Simulation summary

formula & system & method & remark & result \\
\hline
H-terminated Si(110) (one H per surface Si atom) & etch step (*Si)(*SiH)2SiH + HBr(g) → (*Si)(*SiH)2SiBr + H2(g) (HBr replacing H), in-plane cell area of 1.25 nm² & transition-state theory on HSE06-D3(BJ)//r²SCAN+rVV10 with a CCSD(T) cluster correction & r2SCAN+rVV10 missed its lab check on barriers & log10 of the reaction rate per free site in s⁻¹ from the gas phase at 1 Torr and 25 °C -19.9; log10 of the reaction rate per free site in s⁻¹ from the gas phase at 1 Torr and 250 °C -9.9; log10 of the reaction rate per free site in s⁻¹ from the gas phase at 1 Torr and 600 °C -4.5; log10 of the forward rate constant (s⁻¹) at 25 °C, starting from the adsorbed reactant -12.3 \\
amorphous SiO2 slab carrying 4.1 F atoms per nm² of surface & etch step (*O)2SiF2 + CF4(g) → (*O)SiF3 + *OCF3 (CF4 breaking the Si-O back bond), reacting Si: initial d(Si-F) = 1.56, 1.58 Å, d(Si-O) = 1.60, 1.61 Å, 1.61 Å bond broken, 1.45 nm² supercell & transition-state theory on HSE06-D3(BJ)//r²SCAN+rVV10 with a CCSD(T) cluster correction & r2SCAN+rVV10 missed its lab check on barriers; one patch of a glass that a learned potential made; one site of one small amorphous model; the surface is metastable, as it has a lower form & log10 of the reaction rate per free site in s⁻¹ from the gas phase at 1 Torr and 25 °C -55.4; log10 of the reaction rate per free site in s⁻¹ from the gas phase at 1 Torr and 250 °C -30.7; log10 of the reaction rate per free site in s⁻¹ from the gas phase at 1 Torr and 600 °C -17.4; log10 of the forward rate constant (s⁻¹) at 25 °C, starting from the adsorbed reactant -48.3; log10 of the forward rate constant (s⁻¹) at 250 °C, starting from the adsorbed reactant -22.6 \\